Computed values

Q: What does r2SCAN+rVV10 give for 6R-TaSe2?
A: The DOS within ~0.4 eV of EF is 0.534 states/eV per atom.

Q: What does r²SCAN give for Mn2CoGa [F-43m]?
A: The max. atomic spin moment ms is 3.676 μ_B.

Q: What does HSE06 give for ZnCdIn2Ga2Se4Te4 [C2]?
A: The mh* (harmonic average over directions) is 0.294 m₀ and the ΔH_mix relative to CdInGaSe2Te2 (C2) and ZnInGaSe2Te2 (C2) is 3.203 meV per atom.

Q: What does HISS give for Ti2Ru3Ni2Al3 [P4mm]?
A: The calculated Eg is 0.00 eV.

Task: estimate the HISS result for O at the P position (site 2 of 6) in GaB5P6 [P3m1] (16.7% O).
Answer: DOS within ~0.4 eV of EF 0.100 states/eV per atom

Q: What does r2SCAN-L give for a (100)-oriented film of SrScHfPt2 (about 9 Å thick)?
A: The DOS within ~0.2 eV of EF is 1.111 states/eV per atom.

Task: estimate the HSE06 result for the (101) Ga2SnBi2 surface [I4/mmm] (11.2 Å film) (remark: doubtful).
Answer: DOS within ~0.2 eV of EF 0.410 states/eV per atom

Task: estimate the r²SCAN result for Mn at the Ir position (site 2 of 2) in Zr2CrIr2CuAl2 [P-4m2] (1 in 8) (remark: doubtful).
Answer: lattice parameter along the a axis 4.397 Å, c 6.449 Å, ⟨d⟩ from the doped site to its 8 NNs 2.661 Å and atomic volume change ΔΩ/Ω0 -1.000 %

Q: What does r²SCAN give for the (11-20) BeHgZn2S4 surface [R3m] (5.6 Å film)?
A: The ionization energy is 6.29 eV.

Task: estimate the OFR2 result for NiPtSi2 [Pmn21].
Answer: DOS within ~0.4 eV of EF 0.285 states/eV per atom and ΔH_mix relative to NiSi (Pnma) and PtSi (Pnma) 15.23 meV per atom

Q: What does HSE06+D3 give for a freestanding sheet of PtSSe [R-3m] (1 layer)?
A: The energy of cleavage is 0.32 J m⁻².

Q: What does MACE-MPA-0 (machine-learned potential) give for the neutral Ti vacancy (next to 6 N) in Ti4NbCN4 [I4/mmm] (50-atom cell, from the pure elements)?
A: The energy of formation is 3.28 eV.

Task: estimate the r²SCAN result for Zn2BiSbN4 [Pmn21].
Answer: mh* (harmonic average over directions) 0.954 m₀

Task: estimate the RS-DDH result for MgZn5Se2Te4 [P3m1].
Answer: calculated widest DOS gap near the Fermi level EF 1.643 eV and calculated HOMO-LUMO gap 1.643 eV

Task: estimate the rVV10 result for a freestanding sheet of WMoS3Se [Cm] (5 layers).
Answer: energy of cleavage 0.51 J m⁻²

Task: estimate the HSE06 result for Fe2Co [P-3m1].
Answer: mean atomic volume 12.0 A^3/atom

Task: estimate the PBEsol result for the neutral Lu vacancy in LuF3 [Pm-3m] (32-atom cell).
Answer: total spin magnetic moment of the cell 3 μ_B and max. atomic spin moment ms 0.445 μ_B

Q: What does r2SCAN+SOC give for a neutral Y vacancy in YHfGe [P4/nmm] (24-atom cell)?
A: The DOS within ~0.4 eV of EF is 0.752 states/eV per atom.

Task: estimate the LDA result for O at the C position in Sc5C [R-3m] (1 in 4).
Answer: DOS within ~0.4 eV of EF 1.332 states/eV per atom

Task: estimate the LDA result for O at the N position (next to 2 Al, 1 Ga and 1 In) in InGaAl3N5 [Cm] (1 in 15) (remark: doubtful: it includes the strain energy of another functional's geometry).
Answer: substitution energy -0.98 eV

Q: What does r²SCAN give for Si at the N position in cubic Cu3N (11.1% Si)?
A: The total spin magnetic moment of the cell is 1 μ_B and the max. atomic spin moment ms is 0.140 μ_B.

Task: estimate the r2SCAN+D4 result for LiBeAs [P63mc].
Answer: mh* (harmonic average over directions) 0.235 m₀

Task: estimate the SevenNet-l3i5 (machine-learned potential) result for Na4TaNb3Se6Te2 [Cm].
Answer: ΔH_mix relative to Na2Nb2Se3Te (P3m1) and Na2Ta2Se3Te (P3m1) -1.289 meV per atom

Task: estimate the r2SCAN+D3(BJ)-ATM result for the (010) Rb2SrSn2Se4 surface [C2/m] (8.4 Å film) (remark: doubtful: it includes the strain energy of another functional's geometry).
Answer: E_surf 0.37 J m⁻²